Within DFT-r2SCAN, cubic Nb3W [Fm-3m] is found to have a DOS near EF (about ±0.2 eV) of 1.065 states/eV per atom, a Fermi velocity averaged over the Fermi surface of 6.072 10⁵ m/s, a direction-averaged Drude plasma frequency of 8.604 eV and an orientationally averaged ρλ figure of merit of 4.907 10⁻¹⁶ Ω m².